We ran r2SCAN on the (112) face of Sc4GaGe3O4 in P-42m and found that its surface energy γ is 1.03 J m⁻².
We ran r²SCAN+rVV10 on the (31-1) face of Zn2Sn2As3P in C2 (remark: may be polar) and found that its surface energy γ is 0.93 J m⁻².
We ran r2SCAN on the (114) face of Y2MgAu6 in I4/mmm and found that its surface energy γ is 1.07 J m⁻².
When the (110) face of SiTe2O8 in P2_1 is calculated with r2SCAN (remark: may be polar), the surface energy γ is 1.16 J m⁻².
We ran r2SCAN on the (101) surface of MgHgSi2As4 in I-4 (remark: may be polar) and found that its surface energy γ is 0.75 J m⁻².
When the (10-2) face of SrBiFeTiO6 in Pc is calculated with r2SCAN, the surface energy γ is 0.94 J m⁻².
We ran r2SCAN on the (011) face of Nd3MoCr2B12 in C2/m and found that its surface energy γ is 2.39 J m⁻².
We ran r²SCAN+rVV10 on the (011) face of NdMgSb2 in Pbcm and found that its surface energy γ is 0.87 J m⁻².
We ran r2SCAN on the (11-20) face of In7B6Se6 in R-3 and found that its surface energy γ is 0.12 J m⁻².
We ran r2SCAN on the (331) surface of ZnGa6SiAs8 in F-43m (remark: may be polar) and found that its surface energy γ is 0.86 J m⁻².
We ran r2SCAN on the (10-17) face of NaInS2 in R-3m and found that its surface energy γ is 0.43 J m⁻².
When the (0001) surface of Cu2MnTe2 in R-3m is calculated with r²SCAN+rVV10, the surface energy γ is 0.25 J m⁻².
When the (110) surface of MgHgSn2P4 in I-4 is calculated with r²SCAN+rVV10, the surface energy γ is 0.82 J m⁻².
When the (010) face of Ag4AsPSe6 in Cm is calculated with r2SCAN, the surface energy γ is 0.15 J m⁻².
When the (0001) face of KAu8Ga14 in P-3m1 is calculated with r2SCAN, the surface energy γ is 0.44 J m⁻².
When the (0001) surface of Ti3Be4C5 in R-3m is calculated with r2SCAN, the surface energy γ is 1.87 J m⁻².